DFT results

Calculations on an In atom (neighbours O at 2.06, 2.18, 2.25 and 2.32 Å; H at 1.72 Å; nearest metal Zn at 3.11 Å; 1.72 Å from the defect) at interstitial H (charge -1; as H on metal; nearest metals In at 1.7 Å, Zn at 3.2 Å, Ga at 3.4 Å, Ga at 3.7 Å and Zn at 3.8 Å) in low-density non-crystalline InGaZnO<sub>4</sub> (mass density 4.75 g/cm³) with LAK ΔSCF on r²SCAN geometries (remark: not checked against measurements; a learned potential made the glass; usually not the lowest form at this charge; without the cell's charged background, about 0.2 eV higher per unit of positive charge) yield a core-level In 3d binding-energy shift (relative to its element's mean in the defect-free film) of -0.46 eV.

Calculations on an In atom (with a share of the trapped electrons; neighbours O at 2.10, 2.19, 2.30, 2.37 and 2.59 Å; nearest metal In at 2.90 Å; 1.7 Å from the defect) at an O vacancy (charge 0; the missing O was bonded to 2 In and 1 Ga; nearest metals In at 1.7 Å, In at 1.8 Å, Ga at 2.2 Å, In at 3.6 Å and Zn at 3.8 Å) in amorphous InGaZnO_x (In/Ga/Zn molar ratio 10/1/1) with r²SCAN ΔSCF (remark: not checked against measurements; a learned potential made the glass; it may ionize in a larger cell) yield a core-level In 3d binding-energy shift (relative to its element's mean in the defect-free film) of -0.60 eV.

With HSE06 ΔSCF on r²SCAN geometries, we obtain for an In atom (with a share of the trapped electrons; neighbours O at 2.07, 2.16 and 2.28 Å; nearest metal In at 3.08 Å; 2.8 Å from the defect) at an O vacancy holding one H (charge -1; as H on metal; the missing O was bonded to 3 In and 1 Zn; nearest metals Zn at 1.8 Å, In at 2.2 Å, In at 2.7 Å, In at 2.8 Å and In at 3.4 Å) in amorphous InGaZnO_x (In/Ga/Zn molar ratio 2/1/1) (remark: not checked against measurements; a learned potential made the glass; it may ionize in a larger cell; metals trap two of the electrons, and in HSE06 such forms are almost never as stable as charge +1; without the cell's charged background, about 0.2 eV higher per unit of positive charge) a core-level In 3d binding-energy shift (relative to its element's mean in the defect-free film) of -0.76 eV.

With HSE06 ΔSCF on r²SCAN geometries, we obtain for an In atom (with a share of the trapped electrons; neighbours O at 2.09, 2.27 and 2.37 Å; nearest metal Zn at 2.74 Å; 2.63 Å from the defect) at interstitial H (charge -1; as a hydroxyl; nearest metals Zn at 2.5 Å, Zn at 2.5 Å, In at 2.6 Å, In at 2.9 Å and In at 3.0 Å) in amorphous In-Ga-Zn oxide (In:Ga:Zn = 4:2:3) (remark: not checked against measurements; a learned potential made the glass; it may ionize in a larger cell; metals trap two of the electrons, and in HSE06 such forms are almost never as stable as charge +1; without the cell's charged background, about 0.2 eV higher per unit of positive charge) a core-level In 3d binding-energy shift (relative to its element's mean in the defect-free film) of -0.44 eV.

Calculations on an In atom (neighbours O at 2.09, 2.18, 2.20, 2.22, 2.24 and 2.25 Å; nearest metal Zn at 2.79 Å) in amorphous In-Zn oxide (In:Zn = 1:5) (defect-free, quenched sample 1) with HSE06 ΔSCF on r²SCAN geometries (remark: not checked against measurements; a learned potential made the glass) yield a core-level In 3d binding-energy shift (relative to its element's mean in the defect-free film) of -0.31 eV.

With r²SCAN ΔSCF, we obtain for an In atom (with a share of the trapped electrons; neighbours O at 2.20, 2.24 and 2.30 Å; nearest metal In at 2.89 Å; 1.87 Å from the defect) at an O vacancy (charge 0; the missing O was bonded to 4 In; nearest metals In at 1.9 Å, In at 2.1 Å, In at 2.3 Å, In at 3.0 Å and Ga at 3.2 Å) in amorphous indium-gallium oxide (3:1 In:Ga) (remark: not checked against measurements; a learned potential made the glass; it may ionize in a larger cell) a core-level In 3d binding-energy shift (relative to its element's mean in the defect-free film) of -0.52 eV.

With HSE06 ΔSCF on r²SCAN geometries, we obtain for an In atom (with a share of the trapped electrons; neighbours O at 2.04, 2.42 and 2.43 Å; H at 2.35 Å; nearest metal In at 2.82 Å; 2.22 Å from the defect) at an O vacancy holding one H (charge -1; as H on metal; the missing O was bonded to 1 In and 3 Zn; nearest metals Zn at 1.8 Å, Zn at 2.1 Å, In at 2.2 Å, Zn at 2.4 Å and Zn at 3.3 Å) in amorphous indium-zinc oxide (1:1 In:Zn) (remark: not checked against measurements; a learned potential made the glass; it may ionize in a larger cell; metals trap two of the electrons, and in HSE06 such forms are almost never as stable as charge +1; without the cell's charged background, about 0.2 eV higher per unit of positive charge) a core-level In 3d binding-energy shift (relative to its element's mean in the defect-free film) of -0.13 eV.

With LAK ΔSCF on r²SCAN geometries, we obtain for an In atom (with a share of the trapped electrons; neighbours O at 2.10, 2.16, 2.28 and 2.45 Å; nearest metal Ga at 2.55 Å; 4.36 Å from the defect) at an O vacancy holding one H (charge -1; as H on metal; the missing O was bonded to 1 In, 1 Ga and 1 Zn; nearest metals In at 2.0 Å, Zn at 2.1 Å, Ga at 2.6 Å, Ga at 3.2 Å and Zn at 3.5 Å) in amorphous InGaZnO_x (In/Ga/Zn molar ratio 1/2/1) (remark: not checked against measurements; a learned potential made the glass; metals trap two of the electrons, and in HSE06 such forms are almost never as stable as charge +1; includes a lasting rearrangement of the glass; without the cell's charged background, about 0.2 eV higher per unit of positive charge) a core-level In 3d binding-energy shift (relative to its element's mean in the defect-free film) of -0.37 eV.

Calculations on an In atom (neighbours O at 2.08, 2.12, 2.17 and 2.42 Å; H at 1.73 Å; nearest metal Zn at 3.05 Å; 1.73 Å from the defect) at an O vacancy holding two H (charge 0; as two H on metals; the missing O was bonded to 3 In and 1 Zn; nearest metals In at 2.1 Å, Zn at 2.3 Å, In at 2.5 Å, In at 2.6 Å and Zn at 3.4 Å) in amorphous In-Ga-Zn oxide (In:Ga:Zn = 1:1:2) with r²SCAN ΔSCF (remark: not checked against measurements; a learned potential made the glass; includes a lasting rearrangement of the glass) yield a core-level In 3d binding-energy shift (relative to its element's mean in the defect-free film) of 0.30 eV.

With LAK ΔSCF on r²SCAN geometries, we obtain for an In atom (with a share of the trapped electrons; neighbours O at 2.16, 2.19 and 2.21 Å; nearest metal Zn at 2.64 Å; 3.49 Å from the defect) at interstitial H (charge -1; as a hydroxyl; nearest metals Zn at 2.4 Å, Zn at 2.5 Å, Zn at 2.5 Å, Ga at 2.7 Å and In at 2.8 Å) in amorphous InGaZnO_x (In/Ga/Zn molar ratio 5/1/6) (remark: not checked against measurements; a learned potential made the glass; it may ionize in a larger cell; metals trap two of the electrons, and in HSE06 such forms are almost never as stable as charge +1; includes a lasting rearrangement of the glass; without the cell's charged background, about 0.2 eV higher per unit of positive charge) a core-level In 3d binding-energy shift (relative to its element's mean in the defect-free film) of -0.47 eV.

With r²SCAN ΔSCF, we obtain for an In atom (with a share of the trapped electrons; neighbours O at 2.11, 2.23, 2.27 and 2.46 Å; nearest metal Ga at 2.66 Å; 4.24 Å from the defect) at interstitial H (charge -1; as a hydroxyl; nearest metals Ga at 2.4 Å, Ga at 2.5 Å, Ga at 2.9 Å, In at 3.1 Å and Ga at 3.3 Å) in amorphous InGaZnO_x (In/Ga/Zn molar ratio 1/4/1) (remark: not checked against measurements; a learned potential made the glass; metals trap two of the electrons, and in HSE06 such forms are almost never as stable as charge +1; without the cell's charged background, about 0.2 eV higher per unit of positive charge) a core-level In 3d binding-energy shift (relative to its element's mean in the defect-free film) of -0.76 eV.

With r²SCAN ΔSCF, we obtain for an In atom (with a share of the trapped electrons; neighbours O at 2.19, 2.20, 2.23 and 2.24 Å; nearest metal In at 2.99 Å; 1.92 Å from the defect) at an O vacancy holding one H (charge -1; as H on metal; the missing O was bonded to 3 In; nearest metals In at 1.8 Å, In at 1.9 Å, In at 2.1 Å, Ga at 3.5 Å and In at 3.7 Å) in amorphous In-Ga-Zn oxide (In:Ga:Zn = 3:1:1) (remark: not checked against measurements; a learned potential made the glass; it may ionize in a larger cell; metals trap two of the electrons, and in HSE06 such forms are almost never as stable as charge +1; without the cell's charged background, about 0.2 eV higher per unit of positive charge) a core-level In 3d binding-energy shift (relative to its element's mean in the defect-free film) of -0.48 eV.

With LAK ΔSCF on r²SCAN geometries, we obtain for an In atom (with a share of the trapped electrons; neighbours O at 2.11, 2.19, 2.30 and 2.46 Å; nearest metal In at 2.93 Å; 3.68 Å from the defect) at interstitial H (charge -1; as a hydroxyl; nearest metals Ga at 2.3 Å, In at 2.5 Å, In at 2.7 Å, In at 2.7 Å and In at 2.9 Å) in amorphous indium-gallium oxide (1:1 In:Ga) (remark: not checked against measurements; a learned potential made the glass; metals trap two of the electrons, and in HSE06 such forms are almost never as stable as charge +1; without the cell's charged background, about 0.2 eV higher per unit of positive charge) a core-level In 3d binding-energy shift (relative to its element's mean in the defect-free film) of -0.60 eV.

Calculations on an In atom (with a share of the trapped electrons; neighbours O at 2.05, 2.10 and 2.23 Å; nearest metal In at 2.82 Å; 4.08 Å from the defect) at an O vacancy holding one H (charge -1; as H on metal; the missing O was bonded to 3 In and 1 Zn; nearest metals Zn at 1.7 Å, In at 2.1 Å, In at 2.4 Å, In at 2.5 Å and In at 3.5 Å) in amorphous InGaZnO_x (In/Ga/Zn molar ratio 3/1/2) with LAK ΔSCF on r²SCAN geometries (remark: not checked against measurements; a learned potential made the glass; it may ionize in a larger cell; metals trap two of the electrons, and in HSE06 such forms are almost never as stable as charge +1; without the cell's charged background, about 0.2 eV higher per unit of positive charge) yield a core-level In 3d binding-energy shift (relative to its element's mean in the defect-free film) of -0.62 eV.

With HSE06 ΔSCF on r²SCAN geometries, we obtain for F on O's site next to a vacancy of In in bixbyite In2O3 in Ia-3 (charge -2, on the In site with 6 O at 2.18 Å, atom: In with 5 O at 2.10 to 2.24 Å and 1 F at 2.21 Å, 2.2 Å from the defect) (remark: such values missed their lab check, which had only other elements) a core-level In 3d binding-energy shift (relative to the same site in the perfect crystal) of -0.52 eV and a core-level In 3d binding-energy shift (relative to the mean over In's sites in the perfect crystal) of -0.50 eV.

Calculations on an In atom (with a share of the trapped electrons; neighbours O at 2.23, 2.37, 2.50 and 2.50 Å; nearest metal Zn at 2.98 Å; 2.7 Å from the defect) at interstitial H (charge -1; as a hydroxyl; nearest metals Zn at 2.5 Å, In at 2.7 Å, Ga at 2.8 Å, In at 2.8 Å and In at 3.0 Å) in amorphous In-Ga-Zn oxide (In:Ga:Zn = 1:3:2) with HSE06 ΔSCF on r²SCAN geometries (remark: not checked against measurements; a learned potential made the glass; metals trap two of the electrons, and in HSE06 such forms are almost never as stable as charge +1; includes a lasting rearrangement of the glass; without the cell's charged background, about 0.2 eV higher per unit of positive charge) yield a core-level In 3d binding-energy shift (relative to its element's mean in the defect-free film) of -0.29 eV.